First-principles data

crystal, case, method, remark, result
bare Mo(110) versus bare amorphous HfO2, "initial uptake of MoO2Cl2 after the inhibitor (dimethylamino)trimethylsilane (100 Pa; a full layer wherever it stays), precursor at 10 Pa", transition-state theory on optB88-vdW//r2SCAN+rVV10 (no better than guessing on published processes), "r2SCAN+rVV10 missed its lab check on sticking probabilities; first steps on ideal surfaces, not a film's selectivity; one patch of a glass that a learned potential made; the limits are for a further step that takes 1 s or no time; this approach missed its lab check on selectivity; uptake on Mo(110) may be too high; uptake on bare HfO2 is rough", lower limit of log10 of the uptake rate on Mo(110) over that on bare HfO2 (250 °C) 0.0; lower limit of log10 of the uptake rate on Mo(110) over that on bare HfO2 (400 °C) 0.0; lower limit of log10 of the uptake rate on Mo(110) over that on bare HfO2 (550 °C) 0.0; upper limit of log10 of the uptake rate on Mo(110) over that on bare HfO2 (250 °C) 5.3; upper limit of log10 of the uptake rate on Mo(110) over that on bare HfO2 (400 °C) 8.0; upper limit of log10 of the uptake rate on Mo(110) over that on bare HfO2 (550 °C) 2.2
SiHMe3 adsorbed on amorphous HfO2 with 6.7 OH per nm², molecularly adsorbed at 0.84 per nm², rev-vdW-DF2//r2SCAN+rVV10, "not checked against measurements; one small patch, and a learned potential made the glass", "adsorption energy, negative when adsorption is favourable -0.61 eV"